First-principles data

Crystal  Space group  System  Functional  Remark  Result
ordered Hf0.75Ti0.25O2  I-42m  negative charge carriers (e⁻)  HSE06 with spin–orbit coupling  -  Seebeck coefficient at 300 K (doping 1e+18 per cm³) -688 μV/K; Seebeck coefficient at 300 K (doping 1e+19 per cm³) -489 μV/K; Seebeck coefficient at 300 K (doping 1e+20 per cm³) -291 μV/K; Seebeck coefficient at 300 K (doping 1e+21 per cm³) -101 μV/K
Ag1 F3 Rb1  I4/mcm  negative charge carriers (e⁻)  r2SCAN with spin–orbit coupling  The undoped crystal's own electrons and holes change the coefficient by 10 μV/K or more up to 10²¹ per cm³ at 300 K, up to 10²¹ at 600 K and up to 10²¹ at 900 K, and the second set's often at heavier doping and lower temperature too. Those values hang on the overlap, and on giving electrons and holes the same relaxation time. r2SCAN can close a real gap. HSE06 gives these bands no gap  Seebeck coefficient at 300 K (doping 1e+18 per cm³) -9 μV/K; Seebeck coefficient at 300 K (doping 1e+19 per cm³) -9 μV/K; Seebeck coefficient at 300 K (doping 1e+20 per cm³) -9 μV/K; Seebeck coefficient at 300 K (doping 1e+21 per cm³) -5 μV/K
ordered Mg0.25Cd0.5Zn0.25Se  I-4  negative charge carriers (e⁻)  r2SCAN with spin–orbit coupling  -  Seebeck coefficient at 300 K (doping 1e+18 per cm³) -249 μV/K; Seebeck coefficient at 300 K (doping 1e+19 per cm³) -91 μV/K; Seebeck coefficient at 300 K (doping 1e+20 per cm³) -24 μV/K
Zr2NiRuBi2  I-42d  electrons  HSE06 with spin–orbit coupling  -  Seebeck coefficient at 300 K (doping 1e+18 per cm³) -488 μV/K; Seebeck coefficient at 300 K (doping 1e+19 per cm³) -293 μV/K; Seebeck coefficient at 300 K (doping 1e+20 per cm³) -122 μV/K; Seebeck coefficient at 300 K (doping 1e+21 per cm³) -34 μV/K
lead hydroxybromide  Pnma  negative charge carriers (e⁻)  HSE06 with spin–orbit coupling  -  Seebeck coefficient at 300 K (doping 1e+18 per cm³) -580 μV/K; Seebeck coefficient at 300 K (doping 1e+19 per cm³) -383 μV/K; Seebeck coefficient at 300 K (doping 1e+20 per cm³) -194 μV/K; Seebeck coefficient at 300 K (doping 1e+21 per cm³) -56 μV/K
N8 O6 P6 Sr3  P-3  negative charge carriers (e⁻)  r2SCAN with spin–orbit coupling  -  Seebeck coefficient at 300 K (doping 1e+18 per cm³) -449 μV/K; Seebeck coefficient at 300 K (doping 1e+19 per cm³) -256 μV/K; Seebeck coefficient at 300 K (doping 1e+20 per cm³) -98 μV/K; Seebeck coefficient at 300 K (doping 1e+21 per cm³) -57 μV/K
Bi1 O5 Sr1 V1  P-1  hole carriers  HSE06 with spin–orbit coupling  -  Seebeck coefficient at 300 K (doping 1e+18 per cm³) 624 μV/K; Seebeck coefficient at 300 K (doping 1e+19 per cm³) 427 μV/K; Seebeck coefficient at 300 K (doping 1e+20 per cm³) 235 μV/K; Seebeck coefficient at 300 K (doping 1e+21 per cm³) 82 μV/K
ZnCo2Se4  Fd-3m  holes  r2SCAN with spin–orbit coupling  The undoped crystal's own electrons and holes change the coefficient by 10 μV/K or more up to 10¹⁸ per cm³ at 300 K, up to 10²⁰ at 600 K and up to 10²⁰ at 900 K, and the second set's often at heavier doping and lower temperature too. Those values, of which some even have their sign reversed, hang on the gap, and on giving electrons and holes the same relaxation time. r2SCAN usually makes a gap too narrow. HSE06 gives these bands a gap of 0.91 eV  Seebeck coefficient at 300 K (doping 1e+18 per cm³) 541 μV/K; Seebeck coefficient at 300 K (doping 1e+19 per cm³) 407 μV/K; Seebeck coefficient at 300 K (doping 1e+20 per cm³) 213 μV/K; Seebeck coefficient at 300 K (doping 1e+21 per cm³) 56 μV/K
F5 Ga1 Sn1  C2/c  negative charge carriers (e⁻)  HSE06 with spin–orbit coupling  -  Seebeck coefficient at 300 K (doping 1e+18 per cm³) -512 μV/K; Seebeck coefficient at 300 K (doping 1e+19 per cm³) -316 μV/K; Seebeck coefficient at 300 K (doping 1e+20 per cm³) -138 μV/K; Seebeck coefficient at 300 K (doping 1e+21 per cm³) -52 μV/K
Al2 Ge1 O5  Pnnm  negative charge carriers (e⁻)  r2SCAN with spin–orbit coupling  -  Seebeck coefficient at 300 K (doping 1e+18 per cm³) -382 μV/K; Seebeck coefficient at 300 K (doping 1e+19 per cm³) -194 μV/K; Seebeck coefficient at 300 K (doping 1e+20 per cm³) -59 μV/K
thallium(III) fluoride  Pnma  negative charge carriers (e⁻)  r2SCAN with spin–orbit coupling  -  Seebeck coefficient at 300 K (doping 1e+18 per cm³) -348 μV/K; Seebeck coefficient at 300 K (doping 1e+19 per cm³) -163 μV/K; Seebeck coefficient at 300 K (doping 1e+20 per cm³) -46 μV/K
Ag2 Mg1 Se4 Ti1  I-4  hole carriers  HSE06 with spin–orbit coupling  -  Seebeck coefficient at 300 K (doping 1e+18 per cm³) 600 μV/K; Seebeck coefficient at 300 K (doping 1e+19 per cm³) 404 μV/K; Seebeck coefficient at 300 K (doping 1e+20 per cm³) 223 μV/K; Seebeck coefficient at 300 K (doping 1e+21 per cm³) 88 μV/K
KOH  P21/c  holes  r2SCAN with spin–orbit coupling  -  Seebeck coefficient at 300 K (doping 1e+18 per cm³) 678 μV/K; Seebeck coefficient at 300 K (doping 1e+19 per cm³) 479 μV/K; Seebeck coefficient at 300 K (doping 1e+20 per cm³) 282 μV/K; Seebeck coefficient at 300 K (doping 1e+21 per cm³) 93 μV/K
Be1 Se2 Zn1  Cm  hole carriers  HSE06 with spin–orbit coupling  -  Seebeck coefficient at 300 K (doping 1e+18 per cm³) 432 μV/K; Seebeck coefficient at 300 K (doping 1e+19 per cm³) 244 μV/K; Seebeck coefficient at 300 K (doping 1e+20 per cm³) 110 μV/K; Seebeck coefficient at 300 K (doping 1e+21 per cm³) 45 μV/K
Zn2PtO4  P4322  electrons  r2SCAN with spin–orbit coupling  -  Seebeck coefficient at 300 K (doping 1e+18 per cm³) -579 μV/K; Seebeck coefficient at 300 K (doping 1e+19 per cm³) -382 μV/K; Seebeck coefficient at 300 K (doping 1e+20 per cm³) -196 μV/K; Seebeck coefficient at 300 K (doping 1e+21 per cm³) -54 μV/K
La1 Mo1 N3  C2/c  hole carriers  r2SCAN with spin–orbit coupling  -  Seebeck coefficient at 300 K (doping 1e+18 per cm³) 710 μV/K; Seebeck coefficient at 300 K (doping 1e+19 per cm³) 512 μV/K; Seebeck coefficient at 300 K (doping 1e+20 per cm³) 316 μV/K; Seebeck coefficient at 300 K (doping 1e+21 per cm³) 139 μV/K
Br1 Dy1 S1  Pmmn  hole carriers  r2SCAN with spin–orbit coupling  -  Seebeck coefficient at 300 K (doping 1e+18 per cm³) 498 μV/K; Seebeck coefficient at 300 K (doping 1e+19 per cm³) 302 μV/K; Seebeck coefficient at 300 K (doping 1e+20 per cm³) 123 μV/K; Seebeck coefficient at 300 K (doping 1e+21 per cm³) 49 μV/K
B12 Br1 H12 K3  R-3m  negative charge carriers (e⁻)  HSE06 with spin–orbit coupling  -  Seebeck coefficient at 300 K (doping 1e+18 per cm³) -389 μV/K; Seebeck coefficient at 300 K (doping 1e+19 per cm³) -199 μV/K; Seebeck coefficient at 300 K (doping 1e+20 per cm³) -61 μV/K
AcOCl  P4/nmm  holes  r2SCAN with spin–orbit coupling  -  Seebeck coefficient at 300 K (doping 1e+18 per cm³) 804 μV/K; Seebeck coefficient at 300 K (doping 1e+19 per cm³) 606 μV/K; Seebeck coefficient at 300 K (doping 1e+20 per cm³) 407 μV/K; Seebeck coefficient at 300 K (doping 1e+21 per cm³) 210 μV/K
Cu6TaNbS8  P-4m2  electrons  HSE06 with spin–orbit coupling  -  Seebeck coefficient at 300 K (doping 1e+18 per cm³) -561 μV/K; Seebeck coefficient at 300 K (doping 1e+19 per cm³) -366 μV/K; Seebeck coefficient at 300 K (doping 1e+20 per cm³) -193 μV/K; Seebeck coefficient at 300 K (doping 1e+21 per cm³) -76 μV/K
O16 Sn7 Ti1  Immm  hole carriers  HSE06 with spin–orbit coupling  -  Seebeck coefficient at 300 K (doping 1e+18 per cm³) 547 μV/K; Seebeck coefficient at 300 K (doping 1e+19 per cm³) 350 μV/K; Seebeck coefficient at 300 K (doping 1e+20 per cm³) 166 μV/K; Seebeck coefficient at 300 K (doping 1e+21 per cm³) 50 μV/K
wurtzite beryllium sulfide  -  hole carriers  HSE06 with spin–orbit coupling  -  Seebeck coefficient at 300 K (doping 1e+18 per cm³) 508 μV/K; Seebeck coefficient at 300 K (doping 1e+20 per cm³) 156 μV/K; Seebeck coefficient at 300 K (doping 1e+21 per cm³) 52 μV/K
potassium difluorophosphate  Pnma  negative charge carriers (e⁻)  HSE06 with spin–orbit coupling  -  Seebeck coefficient at 300 K (doping 1e+18 per cm³) -419 μV/K; Seebeck coefficient at 300 K (doping 1e+19 per cm³) -227 μV/K; Seebeck coefficient at 300 K (doping 1e+20 per cm³) -75 μV/K
Cr2 O8 Pb1 Tl2  R-3m  hole carriers  r2SCAN with spin–orbit coupling  -  Seebeck coefficient at 300 K (doping 1e+18 per cm³) 714 μV/K; Seebeck coefficient at 300 K (doping 1e+19 per cm³) 516 μV/K; Seebeck coefficient at 300 K (doping 1e+20 per cm³) 320 μV/K; Seebeck coefficient at 300 K (doping 1e+21 per cm³) 134 μV/K
ordered PbZr0.5Ti0.5O3  R3m  negative charge carriers (e⁻)  HSE06 with spin–orbit coupling  -  Seebeck coefficient at 300 K (doping 1e+18 per cm³) -488 μV/K; Seebeck coefficient at 300 K (doping 1e+19 per cm³) -292 μV/K; Seebeck coefficient at 300 K (doping 1e+20 per cm³) -122 μV/K; Seebeck coefficient at 300 K (doping 1e+21 per cm³) -64 μV/K
AgScHfS4  Imma  electrons  r2SCAN with spin–orbit coupling  The undoped crystal's own electrons and holes change the coefficient by 10 μV/K or more up to 10¹⁸ per cm³ at 900 K, and the second set's often at heavier doping and lower temperature too. Those values hang on the gap, and on giving electrons and holes the same relaxation time. r2SCAN usually makes a gap too narrow. HSE06 gives these bands a gap of 1.55 eV  Seebeck coefficient at 300 K (doping 1e+18 per cm³) -389 μV/K; Seebeck coefficient at 300 K (doping 1e+19 per cm³) -206 μV/K; Seebeck coefficient at 300 K (doping 1e+20 per cm³) -97 μV/K; Seebeck coefficient at 300 K (doping 1e+21 per cm³) -46 μV/K
alpha-NaFeO2-type KBiSe2  -  hole carriers  HSE06 with spin–orbit coupling  -  Seebeck coefficient at 300 K (doping 1e+18 per cm³) 753 μV/K; Seebeck coefficient at 300 K (doping 1e+19 per cm³) 555 μV/K; Seebeck coefficient at 300 K (doping 1e+20 per cm³) 356 μV/K; Seebeck coefficient at 300 K (doping 1e+21 per cm³) 161 μV/K
Cu3Au-type TiPt3  -  hole carriers  r2SCAN with spin–orbit coupling  The undoped crystal's own electrons and holes change the coefficient by 10 μV/K or more up to 10²¹ per cm³ at 300 K, up to 10²¹ at 600 K and up to 10²¹ at 900 K, and the second set's often at heavier doping and lower temperature too. Those values, of which some even have their sign reversed, hang on the overlap, and on giving electrons and holes the same relaxation time. HSE06 gives these bands no gap  Seebeck coefficient at 300 K (doping 1e+18 per cm³) -13 μV/K; Seebeck coefficient at 300 K (doping 1e+19 per cm³) -13 μV/K; Seebeck coefficient at 300 K (doping 1e+20 per cm³) -12 μV/K; Seebeck coefficient at 300 K (doping 1e+21 per cm³) -3 μV/K
O6 Sn1 Sr2 Ti1  C2/m  hole carriers  r2SCAN with spin–orbit coupling  -  Seebeck coefficient at 300 K (doping 1e+18 per cm³) 694 μV/K; Seebeck coefficient at 300 K (doping 1e+19 per cm³) 495 μV/K; Seebeck coefficient at 300 K (doping 1e+20 per cm³) 300 μV/K; Seebeck coefficient at 300 K (doping 1e+21 per cm³) 132 μV/K
HoWO4Cl  C2/m  holes  hybrid DFT (HSE06)  -  Seebeck coefficient at 300 K (doping 1e+18 per cm³) 716 μV/K; Seebeck coefficient at 300 K (doping 1e+19 per cm³) 518 μV/K; Seebeck coefficient at 300 K (doping 1e+20 per cm³) 318 μV/K; Seebeck coefficient at 300 K (doping 1e+21 per cm³) 108 μV/K
Ge3 Mg2 O8  C2/m  negative charge carriers (e⁻)  r2SCAN with spin–orbit coupling  -  Seebeck coefficient at 300 K (doping 1e+18 per cm³) -359 μV/K; Seebeck coefficient at 300 K (doping 1e+19 per cm³) -173 μV/K; Seebeck coefficient at 300 K (doping 1e+20 per cm³) -50 μV/K
köttigite (Zn3(AsO4)2·8H2O)  -  negative charge carriers (e⁻)  HSE06 with spin–orbit coupling  -  Seebeck coefficient at 300 K (doping 1e+18 per cm³) -388 μV/K; Seebeck coefficient at 300 K (doping 1e+19 per cm³) -198 μV/K; Seebeck coefficient at 300 K (doping 1e+20 per cm³) -60 μV/K